{"formula": "TaIrZn2", "sg": "I-4m2", "case": "neutral Ir-on-Zn antisite (site 2 of 2), 32-atom cell, from the pure elements", "xc": "PET-OMAD-S (machine-learned potential)", "formation energy [eV]": -0.65}
{"formula": "ordered Rb0.5Na0.5HgBr3 (11-20)", "sg": "R-3, #148", "case": "7.1 Å slab", "xc": "PBEsol+D3", "remark": "doubtful: the cells may differ in a second way, such as a distortion that only some of them made, so their differences needn't come from the stated change", "ionization energy [eV]": 6.63}